Simulation summary

| Compound | System | Theory | Remark | E(slab with both reactants co-adsorbed) − E(slab) − ΣE(isolated molecules) [eV] | E(separated products) − E(separated reactants) [eV] | Overall reaction energy at the best site identified (reactants and products both separated) [eV] | ΔE_rxn from isolated reactants to adsorbed products (before desorption) [eV] |
|---|---|---|---|---|---|---|---|
| α-cristobalite SiO2(101) with 4.9 NH2 per 100 Å² | etch step (*O)3SiF + HF(g) + HF(g) → (*O)2SiF2 + *OH + HF(g) (HF breaking the Si-O back bond, with a second HF as the proton's relay), 1.63 nm² cell | r²SCAN+rVV10 | not checked against measurements; the surface is metastable, as it has a lower form | -1.40 | 0.16 | -0.51 | -0.45 |